First-principles data

HSE06 on r²SCAN geometries run on amorphous In-Ga-Zn oxide (In:Ga:Zn = 2:1:3), O atom (bonded to 2 In and 2 Zn; 3.50 Å from the defect) at an O vacancy holding one H (charge -1; as H on metal; the missing O was bonded to 3 In; nearest metals In at 2.1 Å, In at 2.6 Å, In at 2.6 Å, Ga at 2.6 Å and Ga at 3.1 Å) (remark: such values missed their lab check; a learned potential made the glass; the structure isn't a minimum in HSE06; it may ionize in a larger cell; metals trap two of the electrons, and in HSE06 such forms are almost never as stable as charge +1) finished: NQCC C_Q for ¹⁷O = 1.80 MHz
LAK on r²SCAN geometries run on amorphous InGaZnO_x (In/Ga/Zn molar ratio 3/2/1), O atom (bonded to 3 In and 1 Zn; 2.82 Å from the defect) at interstitial H (charge -1; as a hydroxyl; nearest metals Ga at 2.5 Å, In at 2.7 Å, In at 2.9 Å, In at 2.9 Å and In at 3.0 Å) (remark: such values missed their lab check; a learned potential made the glass; it may ionize in a larger cell; metals trap two of the electrons, and in HSE06 such forms are almost never as stable as charge +1; includes a lasting rearrangement of the glass) finished: NQCC C_Q for ¹⁷O = -2.54 MHz
HSE06 on r²SCAN geometries run on amorphous InGaZnO_x (In/Ga/Zn molar ratio 4/1/1), O atom (bonded to 1 In, 1 Ga and 1 Zn; 3.87 Å from the defect) at interstitial H (charge -1; as a hydroxyl; nearest metals In at 2.4 Å, Ga at 2.5 Å, In at 2.5 Å, In at 2.6 Å and Zn at 2.7 Å) (remark: such values missed their lab check; a learned potential made the glass; it may ionize in a larger cell; metals trap two of the electrons, and in HSE06 such forms are almost never as stable as charge +1; includes a lasting rearrangement of the glass; the sign means little, as η is near 1) finished: NQCC C_Q for ¹⁷O = 3.79 MHz
LAK on r²SCAN geometries run on amorphous In-Zn mixed oxide with a molar In-to-Zn ratio of 2:1, O atom (bonded to 4 In; 3.63 Å from the defect) at interstitial H (charge +1; as a hydroxyl; nearest metals Zn at 2.4 Å, In at 2.6 Å, Zn at 2.8 Å, In at 2.9 Å and In at 2.9 Å) (remark: such values missed their lab check; a learned potential made the glass) finished: NQCC C_Q for ¹⁷O = -2.48 MHz
LAK on r²SCAN geometries run on amorphous In-Ga-Zn oxide (In:Ga:Zn = 3:1:2), O atom (bonded to 2 In, 1 Ga and 1 Zn; 3.40 Å from the defect) at an O vacancy holding two H (charge +2; as one H on metal and a hydroxyl; the missing O was bonded to 4 In; nearest metals In at 2.1 Å, In at 2.3 Å, In at 2.3 Å, In at 2.6 Å and Ga at 3.5 Å) (remark: such values missed their lab check; a learned potential made the glass) finished: NQCC C_Q for ¹⁷O = 1.13 MHz
LAK on r²SCAN geometries run on amorphous InGaZnO_x (In/Ga/Zn molar ratio 1/3/2), O atom (bonded to 1 In, 1 Ga and 2 Zn; 3.12 Å from the defect) at an O vacancy (charge 0; the missing O was bonded to 1 In and 2 Ga; nearest metals Ga at 1.6 Å, Ga at 1.8 Å, In at 2.5 Å, Ga at 3.0 Å and Zn at 3.2 Å) (remark: such values missed their lab check; a learned potential made the glass) finished: NQCC C_Q for ¹⁷O = 2.59 MHz
r2SCAN meta-GGA run on amorphous In-Zn mixed oxide with a molar In-to-Zn ratio of 5:1, O atom (bonded to 1 In and 3 Zn; 3.29 Å from the defect) at an O vacancy holding one H (charge +1; as H on metal; the missing O was bonded to 1 In and 2 Zn; nearest metals Zn at 1.8 Å, Zn at 1.9 Å, In at 2.0 Å, In at 3.2 Å and In at 3.7 Å) (remark: such values missed their lab check; a learned potential made the glass) finished: NQCC C_Q for ¹⁷O = 3.17 MHz, EFG asymmetry parameter η = 0.55
LAK on r²SCAN geometries run on amorphous In-Zn mixed oxide with a molar In-to-Zn ratio of 1:2, O atom (bonded to 1 In and 3 Zn at 2.03 to 2.17 Å), defect-free quenched configuration #5 (remark: such values missed their lab check; a learned potential made the glass; the sign means little, as η is near 1) finished: NQCC C_Q for ¹⁷O = 3.06 MHz